Computed values

1. S4SnSr3 (#221): r2SCAN meta-GGA formation energy -1.9 eV/atom
2. InO3Rb3 (#176): r2SCAN+rVV10 formation energy -1.4 eV/atom